At the ωB97M-V//ωB97X-D3(BJ) level, gaseous Nb(SH)⁻ (quartet, anion of: (sulfanyl)niobium) (remark: a ground state's spin is unsure) shows a sextet–quartet electronic energy gap, E(sextet) − E(quartet) of 0.12 eV.